First-principles data

Task: estimate the LDA against the same mixture relaxed again result for In3Ir12HfB2 in P-4m2 (compare: mixture).
Answer: ΔE_LDA vs. competing-phase mixture 25 meV per atom